orthorhombic HZO (HfZrO4) (Cmmm), (010) surface, 13.8 Å film; HSE06@PBE; calculated minimum direct band gap: 5.485 eV
trigonal MgCd2Hg3Te6 (P3m1), Au replacing Hg (Au(Hg)) (site 2 of 3), 11.1% Au; GGA-PBEsol; calculated energy gap between occupied and unoccupied states: 0.000 eV